First-principles data

GGA-PBEsol gives a neutral zinc vacancy (VZn) in Ca4Cu3Zn [#25] (relative to the pure elements, supercell of 32 atoms) a formation energy of 0.8 eV.

SOGGA11 predicts that a neutral Al-on-Ti antisite in TiAgAl3 [R3m] (35-atom cell, from the pure elements) (remark: doubtful: it includes the strain energy of another functional's geometry) has a formation energy of -0.2 eV.

HSE06 predicts that a neutral copper vacancy (VCu) in RhCuZn6 [#25] (relative to the pure elements, supercell of 32 atoms) (remark: doubtful: it includes the strain energy of another functional's geometry) has a formation energy of 0.6 eV.

r²SCAN predicts that neutral interstitial fluorine (F_i) in Li4Mg2SiGe [#35] (relative to the pure elements, supercell of 32 atoms) has a formation energy of -3.8 eV.

r²SCAN+SOC predicts that a neutral Pd vacancy in CsPdTe [C2/m] (36-atom cell, from the pure elements) (remark: doubtful: it includes the strain energy of another functional's geometry) has a formation energy of 0.5 eV.

BLYP predicts that a neutral Ga-on-In antisite (site 1 of 4) in In4Ga2P3As3 [Pm] (24-atom cell, from the pure elements) (remark: doubtful: it includes the strain energy of another functional's geometry) has a formation energy of -0.6 eV.

GGA-PBEsol gives a neutral palladium vacancy (VPd) (11-fold site) in Pd5AuIn3 [#193] (relative to the pure elements, supercell of 36 atoms) a formation energy of 0.6 eV.

GGA-PBEsol gives a neutral oxygen vacancy (VO) (site 4 of 6) in CuGaSn3O8 [#8] (relative to the pure elements, supercell of 26 atoms) a formation energy of 3.8 eV.

MACE-MPA-0 (machine-learned potential) predicts that a neutral barium vacancy (VBa) (9-fold site) in Ba3Mg2Cu2Sb4 [#164] (relative to the pure elements, supercell of 44 atoms) has a formation energy of 3.3 eV.

r²SCAN predicts that a neutral lanthanum vacancy (VLa) (site 1 of 2) in La3Cu4Zn7 [#12] (relative to the pure elements, supercell of 28 atoms) has a formation energy of 2.7 eV.

GGA-PBEsol gives a neutral Pd vacancy in Mg2PdBi [P4/mmm] (32-atom cell, from the pure elements) a formation energy of 1.5 eV.

HSE06 predicts that neutral gallium on the arsenic site (GaAs) (site 2 of 2) in Ga4PAs3 [#115] (relative to the pure elements, supercell of 32 atoms) (remark: doubtful: it includes the strain energy of another functional's geometry) has a formation energy of 2.5 eV.

r²SCAN gives neutral cobalt on the nickel site (CoNi) in FeCoNi4S8 [#119] (relative to the pure elements, supercell of 28 atoms) a formation energy of -0.1 eV.

vdW-DF2 gives a neutral antimony vacancy (VSb) (site 4 of 4) in FeNiSb6 [#12] (relative to the pure elements, supercell of 32 atoms) (remark: doubtful: it includes the strain energy of another functional's geometry) a formation energy of 1.0 eV.

r²SCAN+SOC gives a neutral palladium vacancy (VPd) in CaPd2Sn [#59] (relative to the pure elements, supercell of 32 atoms) (remark: doubtful: it includes the strain energy of another functional's geometry) a formation energy of 1.0 eV.

r²SCAN predicts that a neutral arsenic vacancy (VAs) (4-fold site) in Sr3Cu2Zn2As4 [#164] (relative to the pure elements, supercell of 33 atoms) has a formation energy of 3.3 eV.